{"compound": "HfOF2 (amorphous)", "system": "reaction Hf* + 4 F* + 4 Zn(C2H5)2(g) → Hf vacancy + Hf(C2H5)4(g) + 4 ZnF(C2H5)(g) at a top Hf atom (originally bonded to 6 F), 1.39 nm² cell", "method": "HSE06-D3(BJ)//r2SCAN+rVV10", "remark": "r2SCAN+rVV10 missed its lab check on which materials etch; one site of one small amorphous model", "total reaction energy per atom removed [eV]": 7.36}
{"compound": "surface-fluorinated rutile-type SnO2(110) with an areal F density of 9.3 nm⁻²", "system": "reaction Sn* + 4 F* + Zn(C2H5)2(g) → Sn vacancy + SnF3(C2H5)(g) + ZnF(C2H5)(g) at a top Sn atom (originally bonded to 5 O and 1 F), 1.29 nm² cell", "method": "ωB97M-V//r2SCAN+rVV10", "remark": "r2SCAN+rVV10 missed its lab check on which materials etch; sensitive to the slab's thickness", "total reaction energy per atom removed [eV]": 4.94}
{"compound": "HfF4(100) + 1 HfF4 unit", "system": "reaction Hf* + 4 F* + 4 SiH4(g) → HfH4(g) + 4 SiH3F(g) at the added Hf atom (originally bonded to 6 F), 1.52 nm² cell", "method": "r2SCAN+rVV10", "remark": "this method missed its lab check on which materials etch", "total reaction energy per atom removed [eV]": 7.12}
{"compound": "bulk SnF4", "space_group": "I4/mmm", "system": "etch reaction SnF4(s) + 3 HNMe2(g) → SnF(NMe2)3(g) + 3 HF(g)", "method": "rev-vdW-DF2//r2SCAN+rVV10", "remark": "only r2SCAN+rVV10 has a lab check's verdict", "total reaction energy per atom removed [eV]": 2.84}
{"compound": "MgCl2(s)", "space_group": "R-3m", "system": "etch reaction MgCl2(s) + dmpe(g) → MgCl2(dmpe)(g) (dmpe = 1,2-bis(dimethylphosphino)ethane)", "method": "rev-vdW-DF2//r2SCAN+rVV10", "remark": "only r2SCAN+rVV10 has a lab check's verdict", "total reaction energy per atom removed [eV]": 0.75}
{"compound": "β-PbF2 (111) surface", "system": "reaction Pb* + 2 F* + HCl(g) → Pb vacancy + PbFCl(g) + HF(g) at a top Pb atom (originally bonded to 7 F), 1.35 nm² cell", "method": "r2SCAN+rVV10", "remark": "this method missed its lab check on which materials etch; may include a rearrangement of the surface; the vacancy's form may be peculiar to r2SCAN+rVV10", "total reaction energy per atom removed [eV]": 2.45}
{"compound": "HfF4(-111)", "system": "reaction Hf* + 4 F* + CH3OH(g) → Hf vacancy + HfF3(OCH3)(g) + HF(g) at a top Hf atom (originally bonded to 6 F), 1.78 nm² cell", "method": "r2SCAN+rVV10", "remark": "this method missed its lab check on which materials etch", "total reaction energy per atom removed [eV]": 3.32}
{"compound": "InF3(s)", "space_group": "R-3c", "system": "etch reaction InF3(s) + 2 CH3SH(g) → InF(SCH3)2(g) + 2 HF(g)", "method": "ωB97M-V//r2SCAN+rVV10", "remark": "only r2SCAN+rVV10 has a lab check's verdict", "total reaction energy per atom removed [eV]": 2.67}
{"compound": "(010) YF3 surface", "system": "reaction Y* + 3 F* + SiBr4(g) → Y vacancy + YF2Br(g) + SiFBr3(g) at a top Y atom (originally bonded to 8 F), 1.66 nm² cell", "method": "RPBE//r2SCAN+rVV10", "remark": "r2SCAN+rVV10 missed its lab check on which materials etch", "total reaction energy per atom removed [eV]": 3.05}
{"compound": "fluorinated α-Al2O3(0001) with 10.2 F/nm²", "system": "reaction Al* + 3 F* + 2 CH3CN(g) → Al vacancy + AlF3(CH3CN)2(g) at a top Al atom (originally bonded to 3 F and 3 O), in a rebuilt form of the surface, 1.37 nm² cell", "method": "HSE06-D3(BJ)//r2SCAN+rVV10", "remark": "not checked against measurements; the surface has many rebuilt forms, and lower ones may exist", "total reaction energy per atom removed [eV]": 2.72}
{"compound": "(111) CaF2 surface", "system": "reaction Ca* + 2 F* + 2 HBr(g) → Ca vacancy + CaBr2(g) + 2 HF(g) at a top Ca atom (originally bonded to 7 F), 1.52 nm² cell", "method": "HSE06-D3(BJ)//r2SCAN+rVV10", "remark": "r2SCAN+rVV10 missed its lab check on which materials etch", "total reaction energy per atom removed [eV]": 5.62}
{"compound": "surface-fluorinated monoclinic HfO2(-111) (F coverage: 18.3 atoms/nm²)", "system": "reaction Hf* + 4 F* + 4 SiH4(g) → Hf vacancy + HfH4(g) + 4 SiH3F(g) at a top Hf atom (originally bonded to 6 F; already out on the surface, 6.3 Å from its lattice site), in a rebuilt form of the surface, 1.31 nm² cell", "method": "r2SCAN+rVV10", "remark": "this method missed its lab check on which materials etch; the last uptake includes an O atom's return to its site; the surface has many rebuilt forms, and lower ones may exist; the surface is metastable, as it has a lower form", "total reaction energy per atom removed [eV]": 7.59}
{"compound": "(111) BaF2 surface", "system": "reaction Ba* + 2 F* + Si(CH3)3(OCH3)(g) → Ba vacancy + BaF(OCH3)(g) + SiF(CH3)3(g) at a top Ba atom (originally bonded to 7 F), 1.48 nm² cell", "method": "ωB97M-V//r2SCAN+rVV10", "remark": "r2SCAN+rVV10 missed its lab check on which materials etch", "total reaction energy per atom removed [eV]": 6.42}
{"compound": "Ga2O3(s)", "space_group": "C2/m", "system": "etch reaction 1/2 Ga2O3(s) + 3 HCl(g) + 2 PEt3(g) → GaCl3(PEt3)2(g) + 1.5 H2O(g)", "method": "rev-vdW-DF2//r2SCAN+rVV10", "remark": "only r2SCAN+rVV10 has a lab check's verdict", "total reaction energy per atom removed [eV]": -2.37}
{"compound": "Sc2O3 (bixbyite), (111) surface, no adsorbates", "system": "reaction Sc* + 3 CH3COOH(g) → Sc vacancy holding 3 H + Sc(CH3COO)3(g) at a top Sc atom (originally bonded to 5 O), 1.67 nm² cell", "method": "r2SCAN+rVV10", "remark": "this method missed its lab check on which materials etch", "total reaction energy per atom removed [eV]": -0.81}
{"compound": "α-AlF3(01-12) at its sixfold site", "system": "reaction Al* + 3 F* + iPrOH(g) → Al vacancy + AlF2(OiPr)(g) + HF(g) at a top Al atom (originally bonded to 6 F), 1.92 nm² cell", "method": "rev-vdW-DF2//r2SCAN+rVV10", "remark": "r2SCAN+rVV10 missed its lab check on which materials etch", "total reaction energy per atom removed [eV]": 5.26}